the reaction acac* → CH3CCHC(CH3)O* + O* on Al-terminated θ-CuAl2(001), acac: acetylacetonate; rev-vdW-DF2 (remark: not checked against measurements; the surface itself rearranges); reaction energy (each species adsorbed separately): -1.26 eV
hawleyite (CdS), Cl_S; DD-RSH-CAM; distance from the Cl atom to its nearest neighbour, Cd (charge +1): 2.74 Å; displacement of the Cl atom from the lattice site (charge +1): 0.01 Å
surface-fluorinated β-Ga2O3(010), 11.6 F nm⁻², ligand transfer F* + HCOOH → HCOO* + HF, which hands HCOO to a top Ga atom (originally bonded to 3 F and 2 O), 1.37 nm² cell; r²SCAN+rVV10 (remark: the surface is metastable, as it has a lower form); zero-point correction to the adsorption energy before reaction: 0.08 eV
Mo (110), bare, reaction Hf(NMe2)4 → Hf(NMe2)3* + NMe2* (Hf(NMe2)4 = tetrakis(dimethylamido)hafnium) at a full inhibitor layer of acetylacetone (enol) (bound by Hacac → C5H7O2* + ½ H2; 3.3 per nm²), 1.54 nm² cell, gas at 10 Pa; transition-state theory on rev-vdW-DF2//r²SCAN+rVV10 (remark: not checked against measurements; from a constrained structure, not a true saddle; the inhibitors move aside, over an unknown barrier; with estimated vibrations); log10 of the rate constant of the reaction from the adsorbed state in s⁻¹ (250 °C): -38.5